DFT results

According to r2SCAN, against HSE06's band edges, Cu replacing Y in Gd2S3-type Y2O3 (Pnma) has a depth of the deepest Cu level of 1.44 eV and an acceptor energy level EA measured from the top of the valence band of 1.43 eV.